First-principles data

gas-phase dissociative electron attachment e⁻ + Al(CH2tBu)Cl2 → Al(CH2tBu)Cl + Cl⁻ | PBE0-D3(BJ)//ωB97X-D3(BJ) (remark: not checked against measurements) | thermodynamic threshold (T = 0 K): 1.43 eV
electron-impact ion-pair formation from gas-phase C(OH)2 yielding C(OH)⁺ and OH⁻ | r2SCAN-D4//ωB97X-D3(BJ) (remark: not checked against measurements) | thermodynamic threshold (T = 0 K): 11.15 eV
the gas-phase dissociative ionization e⁻ + GaCl(OH)2 → Ga(OH)2⁺ + Cl + 2 e⁻ | CCSD(T)//ωB97X-D3(BJ) (remark: not checked against measurements) | thermodynamic threshold (T = 0 K): 12.09 eV
gas-phase dissociative electron attachment e⁻ + c-C4F7 → c-C4F6⁻ + F, parent molecule: heptafluorocyclobutyl radical | ωB97M-V//ωB97X-D3(BJ) (remark: not checked against measurements) | thermodynamic threshold (T = 0 K): 1.69 eV